PET-OMAD-S (machine-learned potential) predicts that Pd5Mo (P-62m) has a mean atomic volume of 15 Å³/atom.
LDA gives ordered ZrAl0.5In0.5 (I4/mmm) a mean atomic volume of 20 Å³/atom.
PBEsol predicts that SnZn4SSe4 (R3m) has a mean atomic volume of 24 Å³/atom.
rev-vdW-DF2 gives GaPt6Hf (P4/mmm) a mean atomic volume of 16 Å³/atom.